Calculated properties

Crystal, Space group, Theory, Elastic stiffness constant C13 [GPa], Elastic stiffness constant C33 [GPa], Elastic stiffness constant C44 [GPa], ν (Hill average), Longitudinal sound speed in the polycrystalline material [km s⁻¹], Shear sound speed (polycrystalline) [km s⁻¹]
SrAg₂Zn, R3̄m, PBEsol, 23.57, 57.89, 15.25, 0.305, 3.377, 1.788